DFT results

| Crystal | Space group | Case | Theory | Result | measured |
|---|---|---|---|---|---|
| PtTi3B4 | P-6m2 | non-spin-polarized | PBE | density 7.54 g/cm³; cohesive energy 6.74 eV/atom; states at Fermi level 0.58 per eV per atom | - |
| Rh2ThEuH6 | Fm-3m | - | r2SCAN | density 9.43 g/cm³; energy above competing phases 64 meV/atom; cohesive energy 3.85 eV/atom; states at Fermi level 0.31 per eV per atom | - |
| VUCsO6 | P21/c | - | r2SCAN | density 5.42 g/cm³; energy above competing phases -67 meV/atom; cohesive energy 6.04 eV/atom | density 5.51 g/cm³ (margaritasite) |
| Ni3TeO6 | R3 | - | r2SCAN | density 6.42 g/cm³; energy above competing phases -35 meV/atom; cohesive energy 4.50 eV/atom | - |
| Pd3BaAs2 | P6/mmm | - | r2SCAN | density 8.26 g/cm³; cohesive energy 3.98 eV/atom; states at Fermi level 0.49 per eV per atom | - |
| RhLaC2 | P41 | - | PBE | density 7.23 g/cm³; energy above competing phases 18 meV/atom; cohesive energy 6.76 eV/atom; states at Fermi level 0.10 per eV per atom | - |
| CNCl | Pmmn | - | r2SCAN+D4 | density 1.72 g/cm³; energy above competing phases 455 meV/atom | - |
| ordered Np2Se3.5S1.5 | Pm | - | r2SCAN+rVV10 | density 8.55 g/cm³; cohesive energy 4.90 eV/atom; states at Fermi level 0.52 per eV per atom | - |
| Co2SrNaF7 | Imma | - | r2SCAN | density 4.11 g/cm³; energy above competing phases 18 meV/atom; cohesive energy 4.59 eV/atom | - |
| FeYLiH6 | F-43m | - | r2SCAN | density 3.61 g/cm³; energy above competing phases -84 meV/atom; cohesive energy 3.25 eV/atom | - |
| Sr2IBrF2 | P4mm | - | r2SCAN+rVV10 | density 4.88 g/cm³; energy above competing phases 7 meV/atom; cohesive energy 4.73 eV/atom | - |
| SnNi3Li3Ge | R3m | - | r2SCAN | density 6.44 g/cm³; energy above competing phases 25 meV/atom; cohesive energy 3.54 eV/atom; states at Fermi level 0.38 per eV per atom | - |
| Ga2La | I41/amd | - | r2SCAN | density 6.48 g/cm³; energy above competing phases 23 meV/atom; cohesive energy 4.00 eV/atom; states at Fermi level 0.57 per eV per atom | - |
| Th2O2NH | P-4m2 | - | r2SCAN | density 9.65 g/cm³; energy above competing phases -36 meV/atom; cohesive energy 6.90 eV/atom | - |
| Zn4NaSb3 | P63/mmc | - | r2SCAN | density 5.44 g/cm³; energy above competing phases 9 meV/atom; cohesive energy 2.01 eV/atom; states at Fermi level 0.04 per eV per atom | - |
| Mg3Ru5PdSn3 | I-4m2 | - | r2SCAN | density 9.20 g/cm³; energy above competing phases 15 meV/atom; cohesive energy 4.45 eV/atom; states at Fermi level 0.69 per eV per atom | - |
| Be2BO3F | R-3c | - | r2SCAN | density 2.24 g/cm³; energy above competing phases -60 meV/atom; cohesive energy 6.32 eV/atom | - |
| Sr2ScNbO6 | Fm-3m | - | r2SCAN | density 5.13 g/cm³; energy above competing phases 21 meV/atom; cohesive energy 6.51 eV/atom | - |
| Rb4Li2Gd3H11 | I4mm | - | PBE | density 3.42 g/cm³; energy above competing phases 54 meV/atom; cohesive energy 2.50 eV/atom; states at Fermi level 0.24 per eV per atom | - |
| TiFe2LiO6 | P1 | - | r2SCAN | density 4.44 g/cm³; cohesive energy 5.42 eV/atom | - |
| IrLiF4 | P2/c | non-spin-polarized | r2SCAN | density 6.83 g/cm³; cohesive energy 4.10 eV/atom | - |
| Al2Os3Ge3 | P-4n2 | - | r2SCAN | density 11.70 g/cm³; energy above competing phases 67 meV/atom; cohesive energy 5.60 eV/atom | - |
| zinc(II) chloride | Pna21 | - | r2SCAN+rVV10 | density 3.12 g/cm³; energy above competing phases -736 meV/atom; cohesive energy 2.86 eV/atom | density 2.98 g/cm³ (δ, calculated from lattice parameters); ZnCl2 (phase not stated): cohesive energy 2.67 eV per atom |
| Th2Zr4H13 | Imm2 | - | r2SCAN | density 7.28 g/cm³; energy above competing phases 34 meV/atom; cohesive energy 3.99 eV/atom; states at Fermi level 0.36 per eV per atom | - |